Pd13Sn2 in P-1 / r²SCAN / net spin moment: 0.0 μB per atom
γ-Fe2WO6, neutral vacancy on the W sublattice, in the tungsten-rich limit / r²SCAN / defect formation enthalpy ΔH_f: 12.9 eV
Na7Al2Sb5 in P21/m, (23-1) facet / r2SCAN+rVV10 / surface energy: 0.5 J/m^2
chalcopyrite CuAlS2 in I-42d / r²SCAN / heat of formation: -1.0 eV per atom
CeNBr in P4/nmm, H in an interstitial position / the study of a defect (r2SCAN, against HSE06's band edges, with one trapped carrier's self-interaction removed) / ΔE_f of the defect at midgap under optimal growth conditions for its formation: 0.73 eV
BaY2S4 in Pnma / HSE / calculated direct band gap: 2.65 eV / calculated energy gap including spin-orbit interaction: 2.64 eV
TaCuGe24Si32P6 in P1 / r²SCAN / modulus of rigidity (G): 55 GPa / E: 135 GPa
Fe23O25 in P-1 / r2SCAN+U / B_0: 170 GPa; vs experimental value: Fe0.92O (alloy, rock-salt (B1), Fm-3m): bulk modulus 147 GPa (298 K, isothermal, pressure derivative fixed at 4, diamond-anvil x-ray diffraction)
USc2Ni9 in R-3m / r²SCAN / calculated band gap: 0.0 eV
SrRh4As3 in P4/mmm, (001) facet / RPA, on RPBE's structures / CO adsorption energy (RPA): -0.20 eV
AuBe8Ge7As16 in I-4 / r²SCAN / crystal density: 5.17 g/cm³ / energy relative to competing phases: 45 meV atom⁻¹ / cohesion energy: 3.52 eV per atom / density of states at the Fermi level: 0.18 per eV per atom
Td-niobium iridium tetratelluride / r2SCAN+rVV10 / volume: 27 Å^3/atom
HfCu5Al7 in Imm2 / r²SCAN / average formation energy E_f for a vacancy set: 0.57 eV
MgFeP4O12 in C2/c / r2SCAN+U / crystal density: 3.05 g/cm³ / energy relative to competing phases: -3 meV atom⁻¹
stannite CuZn2InS4 in I-42m / r²SCAN / high-frequency dielectric constant ε_∞ (r2SCAN): 6.57
NiTh4S3 in I4/mmm / r2SCAN+rVV10 / crystal density: 9.55 g/cm³ / energy relative to competing phases: -23 meV atom⁻¹ / cohesion energy: 6.62 eV per atom / density of states at the Fermi level: 0.55 per eV per atom
Mg7Cd24ZnTe32 in Fmm2, (113) surface / r²SCAN / surface energy: 0.4 J/m^2
LiLa16Cu15Sb32 in I-42m / r2SCAN+rVV10 / B_0: 72 GPa
Ga2GeO5 in Pnnm / HSE / calculated direct band gap: 4.48 eV
NpHBr2 in P63/mmc / r2SCAN+rVV10 / crystal density: 6.96 g/cm³ / energy relative to competing phases: 22 meV atom⁻¹ / cohesion energy: 4.06 eV per atom
LuAl31Sb16P16 in C2, (11-1) facet / r²SCAN / surface energy: 0.8 J/m^2
TlAsO2 in Cc / vdW-DF-cx / heat of formation: -1.1 eV per atom
Mg2PtSn in P63/mmc / r²SCAN / modulus of rigidity (G): 41 GPa / E: 108 GPa
La2Rh4Zn3 in Cmce / r²SCAN / crystal density: 9.13 g/cm³ / energy relative to competing phases: 42 meV atom⁻¹ / cohesion energy: 4.42 eV per atom / density of states at the Fermi level: 0.39 per eV per atom